DFT results

## a-InGaZnO$_{4}$ cooled at a rate of 3 × 10¹² K/s, O atom (bonded to 1 In, 2 Ga and 1 Zn; 3.39 Å from the defect) at interstitial H (charge -1; as H on metal; nearest metals Ga at 1.7 Å, Zn at 1.9 Å, Ga at 2.4 Å, Ga at 2.6 Å and Ga at 3.2 Å)
r2SCAN results
remark: such values missed their lab check; a learned potential made the glass; usually not the lowest form at this charge
quadrupole coupling C_Q of ¹⁷O: -2.19 MHz
field-gradient asymmetry η: 0.65